Calculated properties

## near-interface regular Si-Si bond in SiO2 on Si(001), 0.2 Å into the amorphous SiO2 from interface 2, total charge 0, reaction: Si-Si + H2O → Si-OH + H-Si
r2SCAN meta-GGA results
remark: one path at one site in one model; the bonds that change differ from those named; an end point may not be fully relaxed; not checked against measurements
energy of the reaction-path starting point relative to the neutral site and H2O at infinite separation: -0.18 eV
E_TS − E(site⁰) − E(H2O, gas): 2.07 eV
E_FS relative to neutral site + H2O(g): 0.19 eV